Compound; Space group; Case; Functional; Remark; Overall reaction energy, normalised to the number of atoms removed [eV]
amorphous ZrF4; -; reaction Zr* + 4 F* + Zn(C2H5)2(g) → Zr vacancy + ZrF3(C2H5)(g) + ZnF(C2H5)(g) at a top Zr atom (originally bonded to 6 F), 1.39 nm² cell; HSE06-D3(BJ)//r2SCAN+rVV10; "r2SCAN+rVV10 missed its lab check on which materials etch; one site of one small amorphous model"; 3.84
bare α-Al2O3(0001); -; reaction Al* + 3 HCl(g) + 2 N2H4(g) → Al vacancy holding 3 H + AlCl3(N2H4)2(g) at a top Al atom (originally bonded to 3 O), 1.37 nm² cell; RPBE//r2SCAN+rVV10; not checked against measurements; -3.25
MnCl2(10-14); -; reaction Mn* + 2 Cl* + THF(g) → Mn vacancy + MnCl2(THF)(g) at a top Mn atom (originally bonded to 5 Cl), 1.58 nm² cell; ωB97M-V//r2SCAN+rVV10; not checked against measurements; 2.00
fivefold site of ScF₃(100); -; reaction Sc* + 3 F* + 2 H2O(g) → Sc vacancy + ScF(OH)2(g) + 2 HF(g) at a top Sc atom (originally bonded to 5 F), A = 1.62 nm² per surface cell; RPBE//r2SCAN+rVV10; "r2SCAN+rVV10 missed its lab check on which materials etch; includes a rearrangement of the surface; the vacancy's form may be peculiar to r2SCAN+rVV10"; 5.92
fluorinated monoclinic ZrO₂(-111) surface at a F coverage of 18.0 nm⁻²; -; "reaction Zr* + 4 F* + 2 NH3(g) → Zr vacancy + ZrF4(NH3)2(g) at a top Zr atom (originally bonded to 6 F; already out on the surface, 6.4 Å from its lattice site), for a reconstructed variant of the surface, lateral cell area 1.33 nm²"; HSE06-D3(BJ)//r2SCAN+rVV10; "not checked against measurements; the last uptake includes an O atom's return to its site; the surface has many rebuilt forms, and lower ones may exist; the surface is metastable, as it has a lower form"; 0.67
YF3(010) with one added YF3 unit; -; reaction Y* + 3 F* + 2 HCl(g) → YFCl2(g) + 2 HF(g) at the added Y atom (originally bonded to 6 F), 1.66 nm² cell; HSE06-D3(BJ)//r2SCAN+rVV10; r2SCAN+rVV10 missed its lab check on which materials etch; 3.26
periodic bulk crystal of CaF₂; Fm-3m; etch reaction CaF2(s) + 2 CO(g) → CaF2(CO)2(g); r2SCAN+rVV10; -; 3.84
HfF₄(100) with a single extra HfF₄ formula unit; -; reaction Hf* + 4 F* + 3 H(Me2amd)(g) → HfF(Me2amd)3(g) + 3 HF(g) (Me2amd = N,N'-dimethylacetamidinate) at the added Hf atom (originally bonded to 6 F), A = 1.52 nm² per surface cell; r2SCAN+rVV10; this method missed its lab check on which materials etch; 3.36
α-PdCl2(110); -; reaction Pd* + 2 Cl* + DME(g) → Pd vacancy + PdCl2(DME)(g) (DME = 1,2-dimethoxyethane) at a top Pd atom (originally bonded to 4 Cl), 1.55 nm² cell; RPBE//r2SCAN+rVV10; not checked against measurements; 1.29
α-AlF3(01-12) at its sixfold site; -; reaction Al* + 3 F* + SiH4(g) → Al vacancy + AlHF2(g) + SiH3F(g) at a top Al atom (originally bonded to 6 F), 1.92 nm² cell; ωB97M-V//r2SCAN+rVV10; r2SCAN+rVV10 missed its lab check on which materials etch; 5.93
amorphous HfOF2; -; reaction Hf* + 4 F* + 2 pyridine(g) → Hf vacancy + HfF4(py)2(g) (py = pyridine) at a top Hf atom (originally bonded to 6 F), 1.39 nm² cell; HSE06-D3(BJ)//r2SCAN+rVV10; "not checked against measurements; one site of one small amorphous model"; 0.42
bare CaO(100); -; reaction Ca* + 2 HCl(g) + NH3(g) → Ca vacancy holding 2 H + CaCl2(NH3)(g) at a top Ca atom (originally bonded to 5 O), 1.37 nm² cell; RPBE//r2SCAN+rVV10; not checked against measurements; -1.19
bulk LaCl3; P63/m; etch reaction LaCl3(s) + 2 Hacnac(g) → LaCl(acnac)2(g) + 2 HCl(g) (acnac = 4-iminopent-2-en-2-olate); RPBE//r2SCAN+rVV10; only r2SCAN+rVV10 has a lab check's verdict; 1.73
FeCl2(10-14); -; reaction Fe* + 2 Cl* + NH3(g) → Fe vacancy + FeCl2(NH3)(g) at a top Fe atom (originally bonded to 5 Cl), 1.50 nm² cell; RPBE//r2SCAN+rVV10; "not checked against measurements; includes a rearrangement of the surface; its electronic state is in doubt; the vacancy's form may be peculiar to r2SCAN+rVV10"; -0.73
bulk BaF2; Fm-3m; etch reaction BaF2(s) + CO(g) → BaF2(CO)(g); RPBE//r2SCAN+rVV10; only r2SCAN+rVV10 has a lab check's verdict; 2.66
fluorinated anatase TiO₂(101) surface bearing 10.3 F per nm²; -; reaction Ti* + 4 F* + 3 HCOOH(g) → Ti vacancy + TiF(HCOO)3(g) + 3 HF(g) at a top Ti atom (originally bonded to 4 O and 2 F), A = 1.16 nm² per surface cell; HSE06-D3(BJ)//r2SCAN+rVV10; r2SCAN+rVV10 missed its lab check on which materials etch; 4.81
SrF₂ (111) surface; -; reaction Sr* + 2 F* + 2 HI(g) → Sr vacancy + SrI2(g) + 2 HF(g) at a top Sr atom (originally bonded to 7 F), A = 1.29 nm² per surface cell; r2SCAN+rVV10; this method missed its lab check on which materials etch; 6.00
sixfold-coordinated site on GaF₃(01-12); -; reaction Ga* + 3 F* + 3 Si(CH3)3(OCH3)(g) → Ga vacancy + Ga(OCH3)3(g) + 3 SiF(CH3)3(g) at a top Ga atom (originally bonded to 6 F), A = 2.01 nm² per surface cell; RPBE//r2SCAN+rVV10; r2SCAN+rVV10 missed its lab check on which materials etch; 1.19
chlorinated (-111)-oriented slab of monoclinic HfO₂ with 9.2 × 10¹⁴ chlorine atoms per cm²; -; reaction Hf* + 4 Cl* + 2 NH3(g) → Hf vacancy + HfCl2(NH2)2(g) + 2 HCl(g) at a top Hf atom (originally bonded to 4 O and 3 Cl), A = 1.31 nm² per surface cell; rev-vdW-DF2//r2SCAN+rVV10; "r2SCAN+rVV10 missed its lab check on which materials etch; includes the strain of a crowded layer; may include a rearrangement of the surface"; 2.62
FeF3(01-12) at its fivefold site; -; reaction Fe* + 3 F* + SiCl4(g) → Fe vacancy + FeF2Cl(g) + SiFCl3(g) at a top Fe atom (originally bonded to 5 F), 1.33 nm² cell; HSE06-D3(BJ)//r2SCAN+rVV10; r2SCAN+rVV10 missed its lab check on which materials etch; 3.62
NiF₂ (110) surface; -; reaction Ni* + 2 F* + 2 HBr(g) → Ni vacancy + NiBr2(g) + 2 HF(g) at a top Ni atom (originally bonded to 5 F), A = 1.20 nm² per surface cell; ωB97M-V//r2SCAN+rVV10; r2SCAN+rVV10 missed its lab check on which materials etch; 4.25
β-PbF₂ (111) surface; -; reaction Pb* + 2 F* + SiBr4(g) → Pb vacancy + PbFBr(g) + SiFBr3(g) at a top Pb atom (originally bonded to 7 F), A = 1.35 nm² per surface cell; RPBE//r2SCAN+rVV10; "r2SCAN+rVV10 missed its lab check on which materials etch; may include a rearrangement of the surface; the vacancy's form may be peculiar to r2SCAN+rVV10"; 1.93
fluorinated MgO(111), with 13.1 F per nm²; -; reaction Mg* + 2 F* + 2 CH4(g) → Mg vacancy + Mg(CH3)2(g) + 2 HF(g) at a top Mg atom (originally bonded to 3 O and 3 F), A = 1.22 nm² per surface cell; RPBE//r2SCAN+rVV10; r2SCAN+rVV10 missed its lab check on which materials etch; 9.14
bulk Co; P63/mmc; etch reaction Co(s) + 2 Hhfac(g) → Co(hfac)2(g) + H2(g); RPBE//r2SCAN+rVV10; "only r2SCAN+rVV10 has a lab check's verdict; another spin state is close in energy"; 0.62
periodic bulk crystal of LiF; Fm-3m; etch reaction LiF(s) + 2 CH3CN(g) → LiF(CH3CN)2(g); ωB97M-V//r2SCAN+rVV10; only r2SCAN+rVV10 has a lab check's verdict; 1.47
periodic bulk crystal of CuO; P21/c; etch reaction CuO(s) + 2 HCl(g) + 2 PMe3(g) → CuCl2(PMe3)2(g) + H2O(g); HSE06-D3(BJ)//r2SCAN+rVV10; "only r2SCAN+rVV10 has a lab check's verdict; r2SCAN+rVV10 distorts this crystal's cell"; -2.44
HfF₄ (-111) surface; -; reaction Hf* + 4 F* + HCl(g) → Hf vacancy + HfF3Cl(g) + HF(g) at a top Hf atom (originally bonded to 6 F), A = 1.78 nm² per surface cell; r2SCAN+rVV10; this method missed its lab check on which materials etch; 3.14
MgF₂ (110) surface; -; reaction Mg* + 2 F* + iPrOH(g) → Mg vacancy + MgF(OiPr)(g) + HF(g) at a top Mg atom (originally bonded to 5 F), A = 1.58 nm² per surface cell; ωB97M-V//r2SCAN+rVV10; r2SCAN+rVV10 missed its lab check on which materials etch; 6.60
clean CoO(100); -; reaction Co* + 2 HCl(g) + 2 CO(g) → Co vacancy holding 2 H + CoCl2(CO)2(g) at a top Co atom (originally bonded to 5 O), A = 1.42 nm² per surface cell; r2SCAN+rVV10; "not checked against measurements; a structure isn't fully relaxed; another spin state is close in energy"; -1.87
clean Cu₂O(111); -; reaction Cu* + CF3COOH(g) → Cu vacancy holding 1 H + Cu(CF3COO)(g) at a top Cu atom (originally bonded to 1 O), A = 1.24 nm² per surface cell; RPBE//r2SCAN+rVV10; "r2SCAN+rVV10 missed its lab check on which materials etch; its electronic state is in doubt"; 1.45
periodic bulk crystal of ZnF₂; P42/mnm; etch reaction ZnF2(s) + 2 Hdmae(g) → Zn(dmae)2(g) + 2 HF(g) (dmae = 2-dimethylaminoethoxide); RPBE//r2SCAN+rVV10; only r2SCAN+rVV10 has a lab check's verdict; 1.60
periodic bulk crystal of CuCl; F-43m; etch reaction CuCl(s) + 2 PEt3(g) → CuCl(PEt3)2(g); RPBE//r2SCAN+rVV10; only r2SCAN+rVV10 has a lab check's verdict; -1.19